RPBE//rev-vdW-DF2 gives Al(CH₃)₃(ads) on Al₃Ta(110) (Al-term., 8.6 CH₃/nm² preadsorbed) (slab area 1.4 × 10⁻¹⁴ cm² per cell) (remark: the same calculation in rev-vdW-DF2 missed its lab check on clean surfaces; an adsorbed state may be short-lived; it may split as it lands; the layer has a lower arrangement that the search missed; it binds differently on the clean surface) a change in adsorption energy from the clean surface (positive if weaker) of 0.42 eV.
optB88-vdW//rev-vdW-DF2 gives PtF₆ adsorbed on Si-terminated PtSi(011) (axes b < a < c) carrying 17.7 preadsorbed Pt per nm² (slab area 1.58 × 10⁻¹⁴ cm² per cell) (remark: the same calculation in rev-vdW-DF2 missed its lab check on clean surfaces; an adsorbed state may be short-lived; it may split as it lands) a change in adsorption energy from the clean surface (positive if weaker) of 2.58 eV.
r2SCAN+rVV10//rev-vdW-DF2 gives SiH₃ on Si-terminated CoSi₂(111) with 1.3 iPr-amd nm⁻² preadsorbed (1.49 nm² cell, iPr-amd: N,N'-diisopropylacetamidinate) (remark: the same calculation in rev-vdW-DF2 missed its lab check on clean surfaces; the clean surface's cell may differ in width) a change in adsorption energy from the clean surface (positive if weaker) of 0.08 eV.
rev-vdW-DF2 gives AlH(CH₃)_ad on the RhAl(110) facet terminated by both Al and Rh in the presence of 15.8 preadsorbed aluminum atoms per nm² (slab area 1.01 × 10⁻¹⁴ cm² per cell) (remark: this method missed its lab check on clean surfaces; the surface itself rearranges; an adsorbed state may be short-lived; a bond is so stretched that an adsorbate may be little more than its pieces; the clean surface was searched harder than the layer) a change in adsorption energy from the clean surface (positive if weaker) of 1.42 eV.
RPBE//rev-vdW-DF2 predicts that BH₂ on Rh(111) in the presence of preadsorbed acac (1.9 ligands/nm²) (1.57 nm² cell, acac: acetylacetonate) (remark: the same calculation in rev-vdW-DF2 missed its lab check on clean surfaces; the clean surface's cell may differ in width) has a change in adsorption energy from the clean surface (positive if weaker) of 0.19 eV.
RPBE//rev-vdW-DF2 gives CHOH adsorbed on Ru(0001) precovered with 2.5 acac per nm² (1.59 nm² cell, acac: acetylacetonate) (remark: the same calculation in rev-vdW-DF2 missed its lab check on clean surfaces; an adsorbed state may be short-lived; the clean surface's cell may differ in width) a change in adsorption energy from the clean surface (positive if weaker) of 0.16 eV.
RPBE//rev-vdW-DF2 predicts that Si2Cl6 adsorbed on Si-terminated tetragonal MoSi2(112) precovered with 3.0 (Cp) per nm² (slab area 1.65 × 10⁻¹⁴ cm² per cell) (remark: the same calculation in rev-vdW-DF2 missed its lab check on clean surfaces; the search may have missed a lower arrangement of the layer; the clean surface's cell may differ in width) has a change in adsorption energy from the clean surface (positive if weaker) of 0.05 eV.
rev-vdW-DF2 gives AlH(CH₃) adsorbate on Al/Ni-terminated NiAl(110) with a preadsorbed iPr-dad density of 1.2 nm⁻² (1.64 nm² cell, iPr-dad: 1,4-diisopropyl-1,4-diazabutadiene) (remark: this method missed its lab check on clean surfaces; the clean surface's cell may differ in width) a change in adsorption energy from the clean surface (positive if weaker) of 0.03 eV.